Calculated properties

1. La2Ru2GaSn (Cm): DFT (r2SCAN) elastic constant C44 41.0 GPa, elastic constant C55 32.5 GPa, elastic constant C66 51.7 GPa, elastic constant C15 3.6 GPa, elastic constant C25 3.4 GPa, elastic constant C35 -27.7 GPa
2. Ag2AsS2 (C2/m): DFT (r2SCAN) elastic constant C44 8.3 GPa, elastic constant C55 7.8 GPa, elastic constant C66 6.1 GPa, elastic constant C15 -1.0 GPa, elastic constant C25 1.4 GPa, elastic constant C35 7.5 GPa